Simulation summary

Ca2 Li10 Se4 Te3 (P$\bar{3}$m1, trigonal); HSE; calculated band gap: 2.61 eV